Calculations on Sr3BN3 (P4/mmm) with the study of doping limits (r2SCAN, against HSE06's band edges) yield a p-type Fermi level limit above Ev of -0.12 eV and an E_CBM − E_pin for n-type doping of -0.58 eV.
Calculations on Rb2ZnO2 (Ibam) with the study of doping limits (r2SCAN, against HSE06's band edges) yield a p-type Fermi level limit above Ev of 0.13 eV and an E_CBM − E_pin for n-type doping of 0.70 eV.
Calculations on h-BN (P6_3/mmc) with the study of doping limits (r2SCAN+rVV10, against HSE06's band edges) yield a p-type Fermi level limit above Ev of -0.79 eV and an E_CBM − E_pin for n-type doping of -1.22 eV.
With the study of doping limits (r2SCAN+rVV10, against HSE06's band edges), we obtain for Zn2GaSe3Br (P1) a p-type Fermi level limit above Ev of 1.03 eV, an E_CBM − E_pin for n-type doping of 0.90 eV and a minimum of the electron and hole doping limits of 0.90 eV.
Calculations on Sr3SbBO3 (P63/mmc) with the study of doping limits (r2SCAN, against HSE06's band edges) yield a p-type Fermi level limit above Ev of -0.40 eV and an E_CBM − E_pin for n-type doping of 0.12 eV.
With the study of doping limits (r2SCAN, against HSE06's band edges), we obtain for Ca2Ag3TaO6 (C2/m) a p-type Fermi level limit above Ev of 0.01 eV and an E_CBM − E_pin for n-type doping of 1.00 eV.
With the study of doping limits (r2SCAN, against HSE06's band edges), we obtain for chalcopyrite CuGaS2 a p-type Fermi level limit above Ev of -0.31 eV, an E_CBM − E_pin for n-type doping of 0.72 eV and a max(n-type doping limit below CBM, p-type doping limit above VBM) of 0.72 eV.
Calculations on Zn3TeSe2 (P3m1) with the study of doping limits (r2SCAN+rVV10, against HSE06's band edges) yield a p-type Fermi level limit above Ev of -0.77 eV and an E_CBM − E_pin for n-type doping of -0.11 eV.
Calculations on Zn2TeSe (R3m) with the study of doping limits (r2SCAN+rVV10, against HSE06's band edges) yield a p-type Fermi level limit above Ev of -0.69 eV and an E_CBM − E_pin for n-type doping of -0.17 eV.
Calculations on CeSiO4 (I41/amd) with the study of doping limits (r2SCAN, against HSE06's band edges) yield a p-type Fermi level limit above Ev of 1.21 eV and an E_CBM − E_pin for n-type doping of -1.03 eV.
With the study of doping limits (r2SCAN, against HSE06's band edges), we obtain for AgTaO3 (R-3c) a p-type Fermi level limit above Ev of 0.95 eV and an E_CBM − E_pin for n-type doping of 1.78 eV.
With the study of doping limits (r2SCAN, against HSE06's band edges), we obtain for BaSrCu4O4 (I-4m2) a p-type Fermi level limit above Ev of -0.06 eV and an E_CBM − E_pin for n-type doping of 1.95 eV.